Simulation summary

According to MACE-MPA-0 (machine-learned potential), the (100) face of orthorhombic Cu<sub>2</sub>GeSe<sub>3</sub> (4.0 Å thick film) has a specific surface energy of 0.23 J/m2.
According to PBEsol, a substitutional fluorine impurity at the oxygen site (F<sub>O</sub>) (next to 1 Ge and 2 Ti) in monoclinic HfTi<sub>2</sub>GeO<sub>8</sub> (P2/m, monoclinic) (site fraction 1/16) (remark: doubtful: the moment doesn't fit the electron count, so bands are partly filled on this k-mesh) has a theoretical largest gap near E<sub>F</sub> of 1.709 eV and a theoretical energy separation between the highest filled and lowest empty states of 0.000 eV.
At the mBJ level, a substitutional titanium impurity at the scandium site (Ti<sub>Sc</sub>) in rhombohedral ScInN<sub>2</sub> (R-3m, rhombohedral) (site fraction 1/7) shows a theoretical largest gap near E<sub>F</sub> of 1.818 eV and a theoretical energy separation between the highest filled and lowest empty states of 0.806 eV.
At the PBEsol level, Zr3NbC4 (R-3m) shows a density of states within about 0.4 eV of the Fermi energy of 0.253 states/eV per atom.
According to r2SCAN, a 2D sheet of SnMgTiTe<sub>4</sub> (remark: doubtful) has an E<sub>vac</sub> − E<sub>F</sub> of 5.06 eV.
According to LDA, the (11-20) face of rhombohedral AgGaSbCl (R3m, rhombohedral) (8.7 Å thick film) has a specific surface energy of 0.37 J/m2.
According to PBEsol, the (100) face of orthorhombic IrNiGe<sub>2</sub> (Pmn2<sub>1</sub>, orthorhombic) (5.4 Å thick film) has a mean nearest-neighbour (NN) spacing of 2.378 angstrom, a separation of the film's two opposite outermost atomic planes of 3.548 angstrom and a closest atom–atom distance of 2.332 angstrom.
At the PBE level, a (110) slab of NaYAgIn (t ≈ 8 Å, outermost In atoms replaced with Tl) shows an E<sub>vac</sub> − E<sub>F</sub> of 3.35 eV.
At the PBE level, a neutral Ge-on-Si antisite (site 2 of 2) in GeSi5N8 (I-4) (28-atom cell, from the pure elements) (remark: doubtful: it includes the strain energy of another functional's geometry) shows a formation energy of 2.43 eV.
According to vdW-DF-cx, the (11-20) face of trigonal CdHgS<sub>2</sub> (P3m1, trigonal) (8.3 Å thick film) (remark: doubtful: it includes the strain energy of another functional's geometry) has a specific surface energy of 0.38 J/m2.
At the PBE level, a neutral Te-on-Se antisite in a sheet of InGaSeTe (36-atom cell) shows a theoretical largest gap near E<sub>F</sub> of 1.556 eV and a theoretical energy separation between the highest filled and lowest empty states of 1.556 eV.
According to PBE+D3(BJ), the (110) face of cubic AlN (F-43m, cubic) (18.5 Å thick film) (remark: doubtful: it includes the strain energy of another functional's geometry) has a specific surface energy of 2.79 J/m2.
At the PBEsol level, hexagonal La<sub>2</sub>Pt<sub>4</sub>Ga<sub>3</sub>Al<sub>3</sub> (P6/mmm, hexagonal) shows an average volume per atom of 18.2 Å³/atom.
At the HSE06@PBE level, the (11-20) face of rhombohedral Cd<sub>2</sub>SeTe (R3m, rhombohedral) (4.5 Å thick film) shows a CBM depth below vacuum of 3.35 eV.
According to PBE, LiBa3Ru2O9 (P63/mmc) (remark: not the ground state) has an electron spin polarization in an energy window around E<sub>F</sub> of 52.17 % and a maximum local spin moment of 1.127 Bohr magnetons.
According to HSE06, Al4SbAs3 (P-43m) (remark: doubtful: it includes the strain energy of another functional's geometry) has a mixing energy relative to AlAs and AlSb in the F-43m structure of 29.85 meV per atom.
At the r2SCAN level, the (11-20) face of trigonal GaAlAsSb (P3m1, trigonal) (8.4 Å thick film) shows a CBM depth below vacuum of 3.87 eV.
According to HSE06, rhombohedral InGa<sub>3</sub>AlP<sub>5</sub> (R3m, rhombohedral) has a theoretical VBM–CBM gap of 1.96 eV.
At the MS2 level, a sheet of HfSeTe (P3m1) (1 layer) (remark: doubtful: the gap is so narrow that the bands may be crossed or inverted) shows a theoretical VBM–CBM gap of 0.05 eV.
At the PBE level, the (0001) face of hexagonal Ni<sub>3</sub>Sn (P6<sub>3</sub>/mmc, hexagonal) (8.4 Å thick film) (remark: doubtful: it includes the strain energy of another functional's geometry) shows a specific surface energy of 1.30 J/m2.
According to PBE+D3(BJ), monoclinic InSe (C2/m) has an average volume per atom of 25.9 Å³/atom.
At the PBE level, orthorhombic ZrPtGe<sub>2</sub> (Pmn2<sub>1</sub>, orthorhombic) shows an average volume per atom of 18.1 Å³/atom.
According to PBE, tetragonal Li<sub>2</sub>BrCl (P4/mmm, tetragonal) has an average volume per atom of 19.0 Å³/atom.
At the rVV10 level, the (11-20) face of rhombohedral MgZrN<sub>2</sub> (R-3m, rhombohedral) (9.7 Å thick film) shows a CBM depth below vacuum of 2.81 eV.